Simulation summary

LiGa2SbO6 (C2/c) by DFT (r2SCAN) -> avg. Bader vol. (Li) 3.0 Å³, avg. Bader vol. (Ga) 8.6 Å³, avg. Bader vol. (Sb) 8.8 Å³, avg. Bader vol. (O) 13.6 Å³
NpCr2Ge2 (Immm) by DFT (r2SCAN) -> avg. Bader vol. (Np) 21.7 Å³, avg. Bader vol. (Cr) 13.8 Å³, avg. Bader vol. (Ge) 21.3 Å³
α-elemental tin (Fd-3m) by DFT (r2SCAN) -> avg. Bader vol. (Sn) 35.4 Å³
SrPdPtBi2 (P2_1/m) by r2SCAN+rVV10 -> avg. Bader vol. (Sr) 20.4 Å³, avg. Bader vol. (Pd) 22.9 Å³, avg. Bader vol. (Pt) 28.2 Å³, avg. Bader vol. (Bi) 27.2 Å³